Relaxed structures from a DFT study of interstitial Na at the C core of the basal 90° Shockley partial in SiC (P63mc)

They can include metastable forms and reference structures, such as a clean host or a free molecule. Learned potentials proposed many of the starting structures, and made any amorphous part.

The defect in the dipole's cell (C448NaSi448, charge -3), relaxed in r2SCAN:
897
Lattice="19.5304 -20.1947 -1.4829 17.7455 20.1947 1.5496 0 0 12.3107" pbc="T T T"
C 19.092 -17.972 0.016
Si 20.884 -17.348 0.012
C 20.976 -15.451 0.022
C 15.689 -15.424 0.023
Si 17.458 -14.804 0.024
Si 22.767 -14.825 0.024
C 17.5 -12.909 0.031
C 22.812 -12.919 0.035
Si 15.735 -12.279 0.03
Si 21.039 -12.286 0.034
Si 26.382 -12.309 0.047
C 10.43 -10.412 0.028
C 15.739 -10.4 0.035
C 21.054 -10.392 0.04
C 26.398 -10.393 0.048
Si 13.965 -9.781 0.035
Si 19.274 -9.762 0.039
Si 24.619 -9.742 0.045
C 8.652 -7.939 0.014
C 13.949 -7.905 0.043
C 19.258 -7.868 0.044
C 24.62 -7.829 0.048
Si 10.423 -7.335 0.036
Si 15.707 -7.268 0.043
Si 21.03 -7.23 0.046
C 15.667 -5.394 0.049
C 31.813 -5.321 0.047
Si 6.936 -4.823 -0.002
Si 28.184 -4.555 0.046
C 6.993 -2.953 -0.021
C 33.736 -2.816 0.037
C 28.176 -2.588 0.039
Si 5.298 -2.243 -0.044
Si 31.966 -2.144 0.034
C 29.973 -7.825 0.052
Si 26.404 -7.167 0.05
C 10.42 -5.482 0.051
C 20.981 -5.343 0.051
C 26.39 -5.253 0.052
Si 12.168 -4.825 0.052
Si 17.413 -4.736 0.052
Si 22.75 -4.688 0.053
C 12.144 -2.97 0.071
C 17.317 -2.847 0.058
C 22.634 -2.8 0.057
Si 10.397 -2.387 0.084
Si 15.526 -2.233 0.068
Si 20.815 -2.187 0.056
Si 26.218 -2.052 0.059
C 15.358 -0.346 0.057
C 20.587 -0.305 0.058
C 25.791 -0.224 0.086
Si 13.518 0.231 0.109
C 10.363 -0.576 0.176
C 7.874 -0.433 1.44
Si 7.773 -7.331 1.548
C 7.783 -5.472 1.541
C 4.405 -2.875 1.502
Si 7.838 -2.327 1.511
Si 2.681 -2.216 1.502
C 2.844 -0.319 1.485
C 29.661 -0.185 1.533
Si 4.637 0.296 1.462
C 4.884 2.188 1.491
Si 12.281 2.736 1.539
Si 6.717 2.785 1.489
C 6.794 4.69 1.518
Si 8.604 5.294 1.544
C 8.627 7.224 1.545
C 12.203 9.771 1.546
Si 10.427 10.44 1.54
Si 15.775 10.402 1.549
C 15.798 12.304 1.54
C 21.102 12.287 1.546
Si 17.582 12.929 1.54
Si 22.875 12.898 1.549
Si 12.24 12.976 1.536
C 17.639 14.82 1.531
C 22.908 14.775 1.538
Si 14.095 15.485 1.529
Si 19.428 15.451 1.528
C 19.539 17.346 1.511
Si 17.796 17.993 1.513
Si 18.234 -17.335 1.557
C 23.641 -15.465 1.566
C 18.325 -15.442 1.562
Si 14.828 -14.78 1.563
Si 20.103 -14.813 1.563
C 14.857 -12.894 1.568
C 20.15 -12.913 1.571
C 25.482 -12.936 1.585
Si 13.089 -12.274 1.567
Si 18.381 -12.285 1.571
Si 23.707 -12.29 1.578
C 13.088 -10.405 1.572
C 18.391 -10.397 1.576
C 23.725 -10.386 1.582
Si 11.314 -9.8 1.568
Si 16.616 -9.769 1.576
Si 21.943 -9.752 1.58
Si 27.29 -9.741 1.589
C 11.305 -7.935 1.573
C 16.597 -7.883 1.583
C 21.934 -7.852 1.585
C 27.298 -7.816 1.589
Si 13.062 -7.296 1.584
Si 18.361 -7.248 1.584
Si 23.712 -7.204 1.587
Si 29.08 -7.161 1.59
C 13.037 -5.429 1.599
C 18.313 -5.365 1.591
C 23.674 -5.311 1.591
C 29.095 -5.232 1.586
Si 9.541 -4.86 1.582
Si 14.783 -4.774 1.594
Si 20.071 -4.716 1.591
Si 30.925 -4.653 1.584
Si 25.454 -4.634 1.592
C 9.542 -3.002 1.612
C 14.714 -2.909 1.608
C 19.959 -2.827 1.596
C 31.005 -2.76 1.576
C 25.356 -2.746 1.598
Si 12.938 -2.275 1.611
Si 18.159 -2.211 1.598
Si 34.661 -2.187 1.573
Si 23.5 -2.147 1.597
Si 29.213 -2.023 1.569
C 12.895 -0.475 1.644
C 17.966 -0.324 1.601
C 23.201 -0.278 1.603
C 34.875 -0.294 1.563
Si 9.585 0.165 1.593
Si 16.169 0.29 1.597
Si 21.426 0.335 1.597
Si 36.664 0.33 1.561
Si 31.416 0.381 1.554
Si 26.65 0.514 1.635
C 10.258 2.082 1.572
C 15.95 2.188 1.592
C 21.252 2.23 1.588
C 31.589 2.276 1.565
C 26.429 2.386 1.588
Si 17.711 2.83 1.587
Si 22.996 2.872 1.587
Si 33.352 2.879 1.567
Si 28.165 3.007 1.567
C 12.203 4.641 1.564
C 17.618 4.722 1.575
C 22.924 4.763 1.578
C 28.18 4.868 1.571
Si 14.01 5.309 1.567
Si 19.385 5.362 1.575
Si 24.672 5.425 1.578
Si 29.946 5.445 1.573
C 13.982 7.223 1.559
C 19.34 7.257 1.566
C 24.645 7.303 1.573
C 29.955 7.321 1.577
Si 12.196 7.856 1.553
Si 17.56 7.875 1.562
Si 22.875 7.896 1.569
Si 28.18 7.921 1.575
C 17.55 9.767 1.553
C 22.86 9.772 1.562
Si 21.093 10.399 1.556
Si 26.401 10.389 1.569
Na 11.436 0.751 2.888
C 6.975 -2.972 3.044
Si 5.279 -2.259 3.045
C 5.41 -0.356 3.022
Si 7.177 0.235 2.975
Si 2.019 0.319 3.034
C 2.212 2.213 3.038
Si 4.02 2.832 3.037
C 19.089 -17.97 3.097
Si 20.88 -17.344 3.097
C 15.688 -15.424 3.1
C 20.974 -15.449 3.103
Si 17.457 -14.803 3.102
Si 22.764 -14.822 3.107
C 17.499 -12.909 3.108
C 22.811 -12.917 3.115
Si 15.734 -12.279 3.108
Si 21.038 -12.285 3.112
Si 26.381 -12.306 3.129
C 10.43 -10.411 3.104
C 15.738 -10.399 3.114
C 21.054 -10.391 3.118
C 26.398 -10.391 3.127
Si 13.964 -9.781 3.113
Si 19.274 -9.762 3.117
Si 24.619 -9.741 3.123
C 8.65 -7.941 3.09
C 13.949 -7.904 3.12
C 19.258 -7.868 3.123
C 24.62 -7.828 3.126
C 29.973 -7.825 3.13
Si 10.421 -7.335 3.106
Si 15.707 -7.267 3.125
Si 21.03 -7.23 3.124
Si 26.404 -7.167 3.128
C 10.408 -5.48 3.118
C 15.666 -5.391 3.137
C 20.981 -5.343 3.13
C 26.39 -5.252 3.13
C 31.813 -5.321 3.125
Si 6.926 -4.84 3.068
Si 12.14 -4.798 3.129
Si 17.415 -4.74 3.133
Si 22.751 -4.688 3.131
Si 28.185 -4.554 3.123
C 12.074 -2.91 3.149
C 17.32 -2.852 3.142
C 22.635 -2.8 3.136
C 33.736 -2.816 3.115
C 28.176 -2.588 3.116
Si 15.533 -2.255 3.143
Si 20.817 -2.187 3.135
Si 26.218 -2.052 3.137
Si 31.966 -2.144 3.112
C 20.589 -0.305 3.137
C 32.253 -0.263 3.096
Si 18.802 0.317 3.138
Si 34.03 0.346 3.102
Si 24.037 0.361 3.144
Si 28.797 0.533 3.062
C 7.565 2.125 3.054
C 13.256 2.137 3.125
C 18.615 2.213 3.127
C 34.202 2.239 3.106
C 23.864 2.259 3.128
C 29.009 2.401 3.102
Si 9.425 2.721 3.127
Si 15.026 2.805 3.122
Si 20.367 2.85 3.125
Si 30.759 2.935 3.104
Si 25.577 2.953 3.126
C 9.49 4.64 3.111
C 14.933 4.699 3.11
C 20.28 4.739 3.115
C 25.548 4.828 3.118
C 30.814 4.817 3.11
Si 5.912 5.344 3.059
Si 11.299 5.279 3.106
Si 16.711 5.346 3.11
Si 22.039 5.38 3.115
Si 27.304 5.46 3.111
C 11.302 7.207 3.093
C 16.669 7.247 3.101
C 21.998 7.27 3.108
C 27.296 7.328 3.113
Si 9.523 7.865 3.086
Si 14.881 7.863 3.096
Si 20.224 7.883 3.104
Si 25.523 7.913 3.111
C 9.535 9.788 3.079
C 14.88 9.764 3.087
C 20.209 9.768 3.095
C 25.514 9.779 3.107
Si 13.103 10.412 3.083
Si 18.439 10.401 3.091
Si 23.743 10.393 3.1
C 13.125 12.323 3.076
C 18.456 12.296 3.081
C 23.744 12.27 3.091
Si 14.917 12.942 3.077
Si 20.232 12.918 3.082
C 14.973 14.835 3.069
C 20.281 14.806 3.072
Si 22.06 15.425 3.072
Si 16.772 15.462 3.068
C 16.887 17.358 3.057
Si 10.293 -2.36 3.194
C 15.398 -0.366 3.18
C 25.792 -0.224 3.164
Si 13.627 0.183 3.167
C 9.673 -0.544 3.533
C 8.18 -0.561 4.288
Si 18.23 -17.333 4.636
C 23.641 -15.462 4.647
C 18.323 -15.44 4.64
Si 14.828 -14.78 4.64
Si 20.101 -14.81 4.642
C 14.857 -12.894 4.646
C 20.149 -12.911 4.649
Si 13.089 -12.274 4.645
Si 18.38 -12.284 4.648
C 13.088 -10.405 4.649
Si 11.313 -9.801 4.644
C 11.303 -7.935 4.646
Si 7.769 -7.341 4.625
C 7.778 -5.484 4.616
C 4.406 -2.883 4.59
Si 7.852 -2.397 4.573
Si 2.683 -2.217 4.588
Si 29.213 -2.023 4.647
C 2.853 -0.319 4.58
C 34.872 -0.294 4.644
C 29.661 -0.185 4.61
Si 4.647 0.299 4.569
Si 36.659 0.331 4.646
Si 31.416 0.381 4.632
C 4.884 2.193 4.582
C 31.589 2.276 4.642
Si 6.719 2.791 4.593
Si 33.351 2.879 4.645
Si 28.165 3.007 4.645
C 6.794 4.695 4.605
C 12.231 4.662 4.645
C 28.18 4.868 4.648
Si 8.605 5.3 4.641
Si 14.02 5.323 4.647
Si 29.946 5.445 4.65
C 8.627 7.228 4.628
C 13.989 7.232 4.637
C 19.341 7.258 4.643
Si 12.2 7.858 4.63
Si 17.56 7.876 4.639
Si 22.874 7.895 4.646
C 12.204 9.772 4.622
C 17.55 9.767 4.63
C 22.859 9.77 4.639
Si 10.428 10.441 4.617
Si 15.775 10.402 4.625
Si 21.091 10.397 4.633
Si 26.4 10.388 4.645
C 15.797 12.304 4.617
C 21.099 12.284 4.624
Si 17.581 12.928 4.618
Si 22.871 12.891 4.627
Si 12.241 12.976 4.613
C 17.637 14.819 4.61
C 22.9 14.766 4.617
Si 19.425 15.449 4.61
Si 14.095 15.485 4.607
C 19.534 17.345 4.598
Si 17.791 17.992 4.597
C 17.972 19.888 4.588
C 25.481 -12.937 4.665
Si 23.707 -12.289 4.657
C 18.391 -10.397 4.654
C 23.726 -10.386 4.66
Si 16.616 -9.769 4.654
Si 21.943 -9.752 4.658
Si 27.291 -9.739 4.667
C 16.598 -7.883 4.662
C 21.934 -7.852 4.663
C 27.299 -7.815 4.667
Si 13.058 -7.293 4.655
Si 18.361 -7.248 4.663
Si 23.713 -7.204 4.665
Si 29.081 -7.16 4.667
C 13.025 -5.419 4.665
C 18.313 -5.364 4.671
C 23.674 -5.311 4.669
C 29.096 -5.231 4.663
Si 9.543 -4.9 4.668
Si 14.764 -4.758 4.669
Si 20.072 -4.716 4.67
Si 30.925 -4.653 4.662
Si 25.454 -4.634 4.67
C 9.545 -3.068 4.719
C 14.669 -2.867 4.679
C 19.96 -2.826 4.675
C 31.005 -2.76 4.654
C 25.356 -2.746 4.676
Si 12.874 -2.265 4.695
Si 18.161 -2.207 4.678
Si 34.66 -2.186 4.653
Si 23.501 -2.147 4.675
C 12.594 -0.386 4.737
C 17.977 -0.32 4.687
C 23.202 -0.278 4.681
Si 16.187 0.301 4.704
Si 21.429 0.336 4.676
Si 26.65 0.514 4.713
C 10.481 2.084 4.69
C 15.953 2.195 4.667
C 21.252 2.231 4.665
C 26.429 2.386 4.666
Si 12.316 2.76 4.682
Si 17.714 2.835 4.662
Si 22.996 2.873 4.665
C 17.619 4.726 4.651
C 22.924 4.763 4.656
Si 19.386 5.364 4.651
Si 24.672 5.425 4.655
C 24.645 7.303 4.65
C 29.955 7.321 4.654
Si 28.18 7.921 4.652
Si 10.572 0.159 5.003
Si 7.452 0.205 5.931
C 5.58 -0.357 6.04
C 6.996 -2.981 6.126
Si 5.316 -2.254 6.113
Si 2.026 0.322 6.118
Si 28.797 0.533 6.139
C 7.664 2.11 6.093
C 2.214 2.216 6.12
Si 4.025 2.834 6.121
Si 5.915 5.341 6.143
C 14.973 14.835 6.147
Si 16.771 15.462 6.147
C 16.885 17.358 6.139
C 19.087 -17.969 6.174
Si 20.878 -17.342 6.173
C 15.688 -15.423 6.178
C 20.972 -15.447 6.18
Si 17.456 -14.802 6.18
Si 22.762 -14.821 6.183
C 17.498 -12.908 6.186
C 22.809 -12.916 6.192
Si 15.734 -12.279 6.186
Si 21.037 -12.284 6.19
Si 26.385 -12.307 6.205
C 10.431 -10.412 6.182
C 15.737 -10.399 6.191
C 21.053 -10.391 6.195
C 26.4 -10.392 6.205
Si 13.963 -9.78 6.188
Si 19.274 -9.761 6.195
Si 24.62 -9.741 6.201
C 8.65 -7.945 6.168
C 13.947 -7.902 6.193
C 19.259 -7.868 6.201
C 24.62 -7.828 6.203
C 29.973 -7.823 6.207
Si 10.424 -7.35 6.188
Si 15.704 -7.263 6.198
Si 21.03 -7.23 6.202
Si 26.404 -7.166 6.206
C 10.417 -5.502 6.203
C 15.659 -5.381 6.206
C 20.982 -5.342 6.207
C 26.391 -5.252 6.208
C 31.813 -5.32 6.202
Si 6.933 -4.849 6.151
Si 12.148 -4.818 6.212
Si 17.408 -4.733 6.207
Si 22.751 -4.688 6.209
Si 28.185 -4.554 6.201
C 12.095 -2.936 6.237
C 17.303 -2.842 6.211
C 22.635 -2.8 6.213
C 33.734 -2.816 6.194
C 28.176 -2.588 6.194
Si 15.509 -2.226 6.215
Si 20.818 -2.186 6.213
Si 26.219 -2.052 6.215
Si 31.965 -2.144 6.19
C 15.31 -0.338 6.217
C 20.593 -0.304 6.217
C 32.25 -0.263 6.174
C 25.793 -0.224 6.242
Si 13.484 0.268 6.235
Si 18.808 0.32 6.219
Si 34.027 0.346 6.181
Si 24.038 0.361 6.222
C 13.265 2.167 6.211
C 18.616 2.215 6.204
C 34.2 2.239 6.184
C 23.864 2.259 6.205
C 29.009 2.401 6.18
Si 9.54 2.699 6.206
Si 15.036 2.813 6.204
Si 20.368 2.851 6.203
Si 30.759 2.934 6.182
Si 25.577 2.953 6.204
C 9.519 4.633 6.181
C 14.941 4.708 6.188
C 20.28 4.741 6.193
C 25.548 4.829 6.195
C 30.813 4.817 6.188
Si 11.317 5.293 6.184
Si 16.715 5.351 6.188
Si 22.039 5.381 6.193
Si 27.304 5.46 6.189
C 11.307 7.218 6.171
C 16.673 7.25 6.179
C 21.999 7.271 6.186
C 27.296 7.328 6.19
Si 9.527 7.87 6.165
Si 14.885 7.869 6.175
Si 20.224 7.882 6.182
Si 25.523 7.912 6.188
C 9.537 9.791 6.157
C 14.881 9.768 6.165
C 20.208 9.767 6.173
C 25.513 9.777 6.184
Si 13.103 10.414 6.161
Si 18.438 10.401 6.168
Si 23.741 10.389 6.178
C 13.125 12.324 6.153
C 18.455 12.296 6.159
C 23.74 12.264 6.168
Si 14.917 12.942 6.154
Si 20.232 12.916 6.161
C 20.28 14.803 6.152
Si 22.06 15.419 6.154
Si 10.324 -2.418 6.289
C 9.887 -0.583 6.602
C 8.318 -0.556 7.345
Si 7.901 -2.386 7.644
C 2.908 -0.317 7.633
Si 4.746 0.291 7.609
C 4.923 2.187 7.641
Si 6.773 2.756 7.649
Si 18.23 -17.333 7.712
C 23.644 -15.467 7.715
C 18.323 -15.44 7.718
Si 14.828 -14.78 7.718
Si 20.101 -14.81 7.719
C 14.857 -12.894 7.723
C 20.148 -12.911 7.727
C 25.482 -12.94 7.736
Si 13.09 -12.275 7.722
Si 18.38 -12.284 7.726
Si 23.708 -12.29 7.732
C 13.089 -10.406 7.726
C 18.39 -10.396 7.732
C 23.726 -10.386 7.737
Si 11.315 -9.804 7.724
Si 16.615 -9.768 7.731
Si 21.944 -9.753 7.736
Si 27.292 -9.739 7.745
C 11.306 -7.942 7.728
C 16.596 -7.88 7.736
C 21.934 -7.852 7.74
C 27.299 -7.815 7.745
Si 7.771 -7.342 7.705
Si 13.061 -7.3 7.734
Si 18.36 -7.246 7.739
Si 23.713 -7.204 7.743
Si 29.08 -7.16 7.745
C 7.783 -5.488 7.698
C 13.034 -5.431 7.743
C 18.31 -5.361 7.744
C 23.675 -5.311 7.746
C 29.095 -5.231 7.741
Si 14.769 -4.758 7.747
Si 20.069 -4.715 7.746
Si 30.925 -4.653 7.74
Si 25.454 -4.634 7.748
C 4.427 -2.874 7.659
C 19.955 -2.824 7.749
C 31.004 -2.76 7.732
Si 2.702 -2.213 7.658
Si 18.153 -2.205 7.75
Si 34.659 -2.186 7.731
Si 29.212 -2.023 7.725
C 17.955 -0.319 7.749
C 34.871 -0.293 7.721
C 29.659 -0.185 7.688
Si 36.658 0.332 7.721
Si 31.414 0.381 7.71
C 15.953 2.199 7.744
C 21.253 2.232 7.743
C 31.588 2.276 7.72
C 26.429 2.386 7.743
Si 12.325 2.773 7.746
Si 17.714 2.835 7.741
Si 22.996 2.873 7.743
Si 33.35 2.879 7.723
Si 28.165 3.007 7.723
C 6.813 4.675 7.673
C 12.245 4.677 7.723
C 17.62 4.727 7.73
C 22.924 4.763 7.734
C 28.18 4.868 7.726
Si 8.621 5.288 7.711
Si 14.027 5.33 7.725
Si 19.386 5.364 7.73
Si 24.672 5.425 7.733
Si 29.946 5.445 7.728
C 8.632 7.223 7.702
C 13.994 7.239 7.715
C 19.342 7.259 7.722
C 24.646 7.302 7.728
C 29.955 7.32 7.732
Si 12.204 7.863 7.709
Si 17.562 7.877 7.718
Si 22.874 7.894 7.724
Si 28.18 7.92 7.73
C 12.206 9.776 7.7
C 17.55 9.769 7.709
C 22.859 9.769 7.717
Si 10.429 10.444 7.695
Si 15.776 10.404 7.704
Si 21.091 10.396 7.712
Si 26.4 10.384 7.724
C 15.798 12.305 7.695
C 21.099 12.283 7.702
Si 17.582 12.928 7.696
Si 22.872 12.889 7.705
Si 12.241 12.977 7.691
C 17.639 14.819 7.688
C 22.905 14.763 7.695
Si 19.427 15.449 7.689
Si 14.095 15.485 7.685
C 19.536 17.344 7.678
Si 17.794 17.993 7.677
C 17.976 19.889 7.67
Si 9.552 -4.913 7.752
C 9.57 -3.091 7.801
C 14.686 -2.869 7.755
C 25.356 -2.746 7.753
Si 12.906 -2.266 7.775
Si 23.501 -2.147 7.752
C 12.697 -0.377 7.783
C 23.204 -0.277 7.759
Si 16.151 0.302 7.755
Si 21.431 0.337 7.753
Si 26.649 0.514 7.792
C 10.54 2.094 7.75
Si 10.864 0.19 7.936
C 5.614 -0.354 9.11
Si 7.587 0.187 9.076
C 19.091 -17.97 9.247
Si 20.884 -17.345 9.243
C 8.652 -7.943 9.249
Si 6.946 -4.827 9.228
C 7.026 -2.953 9.202
Si 5.339 -2.238 9.184
Si 2.045 0.32 9.171
Si 28.796 0.533 9.218
C 7.7 2.104 9.172
C 2.221 2.215 9.184
Si 4.035 2.827 9.178
Si 5.919 5.336 9.206
C 11.309 7.221 9.248
Si 9.528 7.871 9.239
C 9.537 9.792 9.233
C 14.882 9.769 9.244
Si 13.104 10.415 9.239
Si 18.439 10.401 9.247
C 13.125 12.324 9.232
C 18.457 12.297 9.237
C 23.742 12.263 9.247
Si 14.917 12.942 9.233
Si 20.235 12.918 9.239
C 14.973 14.835 9.225
C 20.287 14.806 9.229
Si 22.069 15.426 9.229
Si 16.771 15.462 9.225
C 16.885 17.357 9.215
C 15.688 -15.424 9.256
C 20.975 -15.449 9.255
Si 17.456 -14.803 9.258
Si 22.766 -14.825 9.256
C 17.499 -12.909 9.264
C 22.811 -12.919 9.268
Si 15.734 -12.279 9.263
Si 21.039 -12.285 9.267
Si 26.383 -12.308 9.278
C 10.431 -10.412 9.261
C 15.739 -10.4 9.268
C 21.054 -10.391 9.273
C 26.398 -10.392 9.281
Si 13.965 -9.782 9.266
Si 19.274 -9.762 9.272
Si 24.62 -9.741 9.278
C 13.949 -7.906 9.271
C 19.258 -7.867 9.277
C 24.62 -7.828 9.281
C 29.973 -7.824 9.285
Si 10.427 -7.349 9.27
Si 15.705 -7.264 9.276
Si 21.03 -7.23 9.279
Si 26.404 -7.167 9.283
C 10.425 -5.504 9.285
C 15.663 -5.384 9.283
C 20.981 -5.342 9.283
C 26.39 -5.252 9.285
C 31.813 -5.321 9.28
Si 12.16 -4.821 9.288
Si 17.41 -4.733 9.284
Si 22.75 -4.688 9.285
Si 28.184 -4.554 9.279
C 12.125 -2.954 9.306
C 17.31 -2.843 9.289
C 22.633 -2.8 9.289
C 33.734 -2.816 9.271
C 28.176 -2.588 9.272
Si 10.368 -2.365 9.337
Si 15.52 -2.227 9.295
Si 20.815 -2.186 9.288
Si 26.218 -2.052 9.293
Si 31.964 -2.144 9.268
C 15.332 -0.34 9.294
C 20.587 -0.304 9.288
C 32.25 -0.263 9.252
C 25.792 -0.224 9.32
Si 13.52 0.266 9.321
Si 18.798 0.318 9.287
Si 34.026 0.346 9.258
Si 24.038 0.361 9.3
C 13.265 2.167 9.287
C 18.614 2.214 9.282
C 34.2 2.24 9.262
C 23.864 2.259 9.283
C 29.008 2.401 9.258
Si 9.567 2.677 9.268
Si 15.034 2.813 9.283
Si 20.366 2.85 9.281
Si 30.759 2.934 9.26
Si 25.577 2.953 9.282
C 9.529 4.627 9.251
C 14.942 4.709 9.267
C 20.28 4.74 9.271
C 25.548 4.829 9.273
C 30.813 4.817 9.266
Si 11.32 5.295 9.258
Si 16.716 5.351 9.267
Si 22.038 5.381 9.271
Si 27.304 5.46 9.267
C 16.673 7.251 9.258
C 21.999 7.27 9.264
C 27.297 7.328 9.268
Si 14.886 7.87 9.254
Si 20.224 7.883 9.261
Si 25.523 7.912 9.267
C 20.209 9.768 9.252
C 25.514 9.777 9.263
Si 23.742 10.389 9.256
C 10.239 -0.547 9.448
C 4.425 -2.871 10.726
Si 2.699 -2.213 10.727
C 8.009 -0.521 10.688
C 2.89 -0.318 10.697
Si 4.716 0.289 10.659
C 4.91 2.185 10.705
Si 6.752 2.765 10.702
C 6.806 4.681 10.738
C 19.541 17.346 10.746
Si 17.798 17.994 10.748
C 17.986 19.89 10.734
Si 18.234 -17.335 10.788
C 23.645 -15.469 10.792
C 18.325 -15.441 10.795
Si 14.828 -14.78 10.796
Si 20.103 -14.813 10.796
C 14.857 -12.894 10.801
C 20.15 -12.913 10.804
C 25.483 -12.94 10.813
Si 13.09 -12.274 10.8
Si 18.381 -12.285 10.804
Si 23.709 -12.291 10.809
C 13.089 -10.405 10.805
C 18.391 -10.397 10.809
C 23.726 -10.387 10.815
Si 11.314 -9.802 10.803
Si 16.616 -9.77 10.808
Si 21.944 -9.753 10.813
Si 27.291 -9.741 10.822
C 11.307 -7.939 10.81
C 16.597 -7.883 10.813
C 21.934 -7.852 10.817
C 27.298 -7.816 10.822
Si 7.773 -7.33 10.783
Si 13.064 -7.303 10.813
Si 18.36 -7.247 10.816
Si 23.712 -7.204 10.82
Si 29.08 -7.161 10.823
C 7.787 -5.47 10.778
C 13.041 -5.44 10.822
C 18.312 -5.363 10.822
C 23.674 -5.311 10.824
C 29.095 -5.231 10.819
Si 9.556 -4.881 10.817
Si 14.774 -4.762 10.826
Si 20.07 -4.715 10.823
Si 30.925 -4.653 10.818
Si 25.454 -4.634 10.825
C 14.699 -2.875 10.835
C 19.958 -2.826 10.827
C 31.004 -2.761 10.809
C 25.355 -2.746 10.831
Si 7.891 -2.344 10.76
Si 12.92 -2.268 10.846
Si 18.157 -2.206 10.828
Si 34.661 -2.186 10.806
Si 23.5 -2.147 10.829
Si 29.212 -2.023 10.803
C 17.966 -0.321 10.825
C 23.2 -0.278 10.836
C 34.875 -0.294 10.795
C 29.659 -0.185 10.766
Si 16.166 0.296 10.832
Si 21.425 0.335 10.829
Si 36.664 0.331 10.791
Si 31.415 0.381 10.788
C 10.521 2.101 10.837
C 15.952 2.195 10.823
C 21.251 2.231 10.821
C 31.588 2.276 10.798
C 26.429 2.386 10.821
Si 12.312 2.762 10.82
Si 17.711 2.833 10.82
Si 22.995 2.872 10.821
Si 33.351 2.879 10.801
Si 28.165 3.007 10.801
C 12.24 4.672 10.801
C 17.619 4.725 10.809
C 22.924 4.763 10.812
C 28.18 4.868 10.804
Si 8.613 5.296 10.768
Si 14.022 5.326 10.803
Si 19.385 5.363 10.809
Si 24.672 5.425 10.811
Si 29.946 5.445 10.806
C 8.629 7.228 10.773
C 13.992 7.236 10.792
C 19.341 7.258 10.8
C 24.646 7.302 10.806
C 29.955 7.321 10.81
Si 12.202 7.861 10.787
Si 17.561 7.876 10.796
Si 22.875 7.895 10.803
Si 28.18 7.92 10.808
C 12.205 9.775 10.779
C 17.55 9.768 10.787
C 22.859 9.77 10.796
Si 10.428 10.442 10.773
Si 15.775 10.403 10.783
Si 21.093 10.399 10.79
Si 26.4 10.386 10.803
C 15.798 12.304 10.774
C 21.103 12.287 10.78
Si 17.582 12.929 10.774
Si 22.877 12.897 10.783
Si 12.241 12.976 10.769
C 17.64 14.82 10.765
C 22.915 14.774 10.771
Si 14.095 15.485 10.762
Si 19.43 15.451 10.763
C 9.577 -3.049 10.854
C 12.737 -0.382 10.863
Si 10.869 0.195 10.944
Si 26.649 0.514 10.87
C 5.458 -0.347 12.227
Si 7.281 0.237 12.173
Si 2.034 0.318 12.245
C 32.253 -0.263 12.329
Si 34.03 0.346 12.334
Si 28.796 0.533 12.296
C 7.602 2.132 12.251
C 2.219 2.212 12.261
C 34.202 2.239 12.338
C 29.008 2.401 12.336
Si 9.469 2.713 12.302
Si 4.03 2.825 12.253
Si 30.759 2.935 12.338
C 9.498 4.644 12.315
C 14.935 4.698 12.346
C 20.279 4.739 12.349
C 30.813 4.817 12.344
Si 5.917 5.336 12.28
Si 11.301 5.288 12.324
Si 16.711 5.346 12.346
Si 22.038 5.38 12.349
Si 27.304 5.46 12.344
C 11.304 7.214 12.325
C 16.67 7.247 12.336
C 21.998 7.27 12.342
C 27.296 7.328 12.346
Si 9.524 7.867 12.315
Si 14.882 7.864 12.331
Si 20.224 7.883 12.338
Si 25.523 7.913 12.345
C 9.535 9.789 12.311
C 14.88 9.765 12.323
C 20.209 9.769 12.329
C 25.514 9.778 12.341
Si 13.103 10.413 12.317
Si 18.44 10.402 12.325
Si 23.743 10.393 12.334
C 13.125 12.323 12.31
C 18.458 12.297 12.315
C 23.745 12.269 12.325
Si 14.917 12.942 12.31
Si 20.235 12.92 12.316
C 14.973 14.835 12.302
C 20.287 14.808 12.304
Si 22.069 15.43 12.303
Si 16.772 15.463 12.301
C 16.887 17.358 12.289
Si 18.798 0.316 12.367
Si 24.036 0.36 12.377
C 13.252 2.146 12.359
C 18.613 2.212 12.36
C 23.864 2.259 12.361
Si 15.025 2.799 12.361
Si 20.366 2.849 12.358
Si 25.577 2.953 12.359
C 25.548 4.828 12.351
C 17.98 19.889 13.81
